Simulation summary

transition-state theory on r²SCAN+rVV10 (no better than guessing on published processes) gives the initial uptake of bis(ethylcyclopentadienyl)ruthenium after the inhibitor 2,2,6,6-tetramethyl-3,5-heptanedione (enol) (100 Pa; a full layer wherever it stays) on bare Cu(111) versus methylated amorphous SiO2 (a model of SiOCH), with 2.8 Si-CH3 and 1.4 OH per nm² (under 10 Pa of precursor) (remark: this method missed its lab check on sticking probabilities; first steps on ideal surfaces, not a film's selectivity; one patch of a glass that a learned potential made; the slab may have a lower form; this approach missed its lab check on selectivity; uptake on Cu(111) may be too high; uptake on SiOCH may be too high) a log10 of the uptake rate ratio of Cu(111) to SiOCH at 250 °C of 8.5 and a log10 of the uptake rate ratio of Cu(111) to SiOCH at 350 °C of 6.4.